Computed values

When the Cd3SiO5(100) surface in P4/nmm, no. 129 (outermost layer half a layer of Cd, subsurface O, from the bulk band edges) is calculated with r²SCAN, the ionization potential is 5.9 eV.
When a statistically disordered mixed crystal of Zr0.9Hf0.1O2 in Pbca, no. 61 is calculated with r²SCAN, the mean nearest neighbour distances (Hf–O) is 2.15 Å and the mean nearest neighbour distances (Zr–O) is 2.16 Å.